Relaxed structures from a DFT study of these cases:
- H2 adsorbed on a full inhibitor layer of methanethiol (bound by MeSH → CH3S* + ½ H2; 6.3 per nm²) on bare Ru(0001)
- the reaction CH3S* + H2 → MeSH + H* at a full inhibitor layer of methanethiol (bound by MeSH → CH3S* + ½ H2; 6.3 per nm²) on bare Ru(0001)

They can include metastable forms and reference structures, such as a clean host or a free molecule. Learned potentials proposed many of the starting structures, and made any amorphous part.

A slab (C9H28Ru100S9), relaxed in r2SCAN+rVV10 with the first 50 atoms held:
146
Lattice="13.485 0 0 -6.7425 11.6784 0 0 0 25" pbc="T T F"
Ru 0 1.557 6
Ru 2.697 1.557 6
Ru 5.394 1.557 6
Ru 8.091 1.557 6
Ru 10.788 1.557 6
Ru -1.348 3.893 6
Ru 1.348 3.893 6
Ru 4.045 3.893 6
Ru 6.742 3.893 6
Ru 9.44 3.893 6
Ru -2.697 6.228 6
Ru 0 6.228 6
Ru 2.697 6.228 6
Ru 5.394 6.228 6
Ru 8.091 6.228 6
Ru -4.045 8.564 6
Ru -1.348 8.564 6
Ru 1.348 8.564 6
Ru 4.045 8.564 6
Ru 6.742 8.564 6
Ru -5.394 10.9 6
Ru -2.697 10.9 6
Ru 0 10.9 6
Ru 2.697 10.9 6
Ru 5.394 10.9 6
Ru 1.348 0.779 8.126
Ru 4.045 0.779 8.126
Ru 6.742 0.779 8.126
Ru 9.44 0.779 8.126
Ru 12.136 0.779 8.126
Ru 0 3.114 8.126
Ru 2.697 3.114 8.126
Ru 5.394 3.114 8.126
Ru 8.091 3.114 8.126
Ru 10.788 3.114 8.126
Ru -1.348 5.45 8.126
Ru 1.348 5.45 8.126
Ru 4.045 5.45 8.126
Ru 6.742 5.45 8.126
Ru 9.44 5.45 8.126
Ru -2.697 7.786 8.126
Ru 0 7.786 8.126
Ru 2.697 7.786 8.126
Ru 5.394 7.786 8.126
Ru 8.091 7.786 8.126
Ru -4.045 10.121 8.126
Ru -1.348 10.121 8.126
Ru 1.348 10.121 8.126
Ru 4.045 10.121 8.126
Ru 6.742 10.121 8.126
Ru 10.803 1.542 10.226
Ru 2.704 1.556 10.221
Ru 8.091 1.575 10.244
Ru -1.339 3.893 10.244
Ru 1.337 3.902 10.246
Ru 4.054 3.886 10.244
Ru 9.444 3.895 10.226
Ru -0.001 6.224 10.233
Ru 2.699 6.221 10.225
Ru 5.403 6.219 10.234
Ru 8.08 6.234 10.232
Ru -1.338 8.545 10.24
Ru -4.036 8.566 10.227
Ru 1.354 8.567 10.245
Ru 6.751 8.558 10.227
Ru 0.008 10.894 10.24
Ru 2.703 10.897 10.206
Ru 0.005 1.557 10.261
Ru 5.375 1.551 10.266
Ru 6.751 3.894 10.268
Ru -2.693 6.236 10.255
Ru 4.044 8.579 10.275
Ru -5.382 10.91 10.266
Ru -2.697 10.906 10.276
Ru 5.377 10.887 10.269
Ru 1.35 0.762 12.316
Ru 6.773 0.807 12.295
Ru 9.443 0.786 12.267
Ru 12.171 0.832 12.325
Ru 2.694 3.132 12.275
Ru 8.112 3.106 12.317
Ru 10.789 3.121 12.277
Ru 5.432 3.172 12.342
Ru 1.3 5.44 12.325
Ru -1.303 5.467 12.282
Ru 4.032 5.455 12.298
Ru 9.445 5.46 12.288
Ru 0.005 7.766 12.298
Ru 2.661 7.778 12.311
Ru 5.438 7.787 12.291
Ru 8.109 7.768 12.284
Ru -4.067 10.108 12.327
Ru -1.287 10.142 12.335
Ru 1.353 10.097 12.306
Ru 6.767 10.135 12.304
Ru -0.029 3.095 12.37
Ru 6.716 5.428 12.351
Ru -2.668 7.742 12.393
Ru 4.091 0.76 12.539
Ru 4.095 10.096 12.561
H -1.282 8.584 13.344
S 2.641 1.726 14.017
S 9.594 3.997 14.038
S 2.645 6.2 14.006
S -4.131 8.503 14.041
S 2.555 11.041 14.001
S 5.534 9.155 14.106
S -1.216 11.567 14.113
S -1.009 1.991 14.344
S 5.765 4.418 14.332
H 0.582 0.25 15.107
H 7.303 2.682 15.178
C -0.093 0.965 15.576
C 6.801 3.554 15.594
H -2.139 4.596 15.561
C 10.323 4.248 15.703
H 3.852 8.485 15.678
H -2.711 10.498 15.655
C -1.689 10.868 15.742
C 3.147 1.945 15.765
H 4.187 2.269 15.758
C 2.629 5.866 15.806
H 8.547 7.078 15.789
C -4.569 8.104 15.779
C 4.884 8.815 15.787
C 2.611 11.401 15.793
H -1.003 10.043 15.932
H 8.47 0.326 16.006
H 10.259 0.298 15.988
H 7.534 4.253 15.995
H 2.066 4.947 15.957
H 12.624 0.429 16.138
H 3.662 5.749 16.135
H 8.128 8.794 16.082
H 2.512 2.717 16.196
H 10.319 3.293 16.228
H 9.728 4.99 16.235
H 5.496 8.021 16.213
H 3.018 1.006 16.3
H 0.447 1.624 16.255
H 2.138 6.697 16.311
H 6.117 3.257 16.392
H -3.69 8.212 16.414
H 4.949 9.719 16.392
H 2.591 10.475 16.365
H -1.602 11.631 16.514
